Simulation summary

Formula	Symmetry	Theory	Result
HfMnSi	P4/nmm	r2SCAN	intraband plasma frequency 2.99 eV; Fermi-surface rms average of vF 3.21 ×10⁵ m/s; ρλ 18.8 ×10⁻¹⁶ Ω m²; lowest plasma frequency ωp 1.85 eV; ħω_p (max) 3.42 eV; resistivity scaling figure of merit ρλ for the best axis 14.6 ×10⁻¹⁶ Ω m²
Mn3Fe5	Cmmm	r2SCAN	manganese 3d occupation number per atom 5.7; DOS-weighted average of E − EF over occupied Mn 3d states -2.74 eV; iron 3d occupation number per atom 6.8; DOS-weighted average of E − EF over occupied Fe 3d states -2.45 eV